[r2SCAN meta-GGA] MoMn3B4(101) slab (Pm, monoclinic): surface energy = 2.73 J/m²
[r²SCAN+rVV10] Cs2Al2O3(O2) (Cm): volume = 16.9 Å³ per atom
[r2SCAN meta-GGA] Sc3PdCu8 (R-3m, rhombohedral): volume = 14.5 Å³ per atom
[r2SCAN meta-GGA] V15FeC8 (Cm, monoclinic): bulk modulus = 227 GPa